amorphous SiO2 surface bearing 4.1 OH groups per nm², reaction O-H* + AlMe3 → O-AlMe2* + CH4 (AlMe3 = trimethylaluminium) at a full inhibitor layer of acetic acid (bound by AcOH + OH* → C2H3O2* + H2O; 3.4 per nm²), less one molecule per cell,, 1.45 nm² periodic slab, gas held at 10 Pa | transition-state theory on r2SCAN+rVV10 (remark: not checked against measurements; one patch of a glass that a learned potential made; the slab has a lower form; with estimated vibrations) | log10 of the net rate per site in s⁻¹, ignoring competing reactions (150 °C) 4.0 | log10 of the net rate per site in s⁻¹, ignoring competing reactions (250 °C) 3.2 | log10 of the net rate per site in s⁻¹, ignoring competing reactions (350 °C) 2.5
bare Pt(111), reaction [C5H7O2]* + Ru(tmm)(CO)3 → [C5H7O2]Ru(tmm)(CO)2* + CO (Ru(tmm)(CO)3 = tricarbonyl(trimethylenemethane)ruthenium) at a full inhibitor layer of acetylacetone (enol) (bound by Hacac → C5H7O2* + ½ H2; 2.4 per nm²), 1.67 nm² cell, gas at 10 Pa | transition-state theory on r2SCAN+rVV10 (remark: not checked against measurements; an unconfirmed saddle; with estimated vibrations) | Arrhenius activation energy of the reaction from the adsorbed state (250 °C) 1.78 eV | log10 of the prefactor of the reaction from the adsorbed state in s⁻¹ (250 °C) 11.8 | log10 of the rate constant of the reaction from the adsorbed state in s⁻¹ (250 °C) -5.4 | log10 of the reverse rate constant in s⁻¹ (250 °C) 9.0 | log10 of the reaction probability per collision (250 °C) -17.5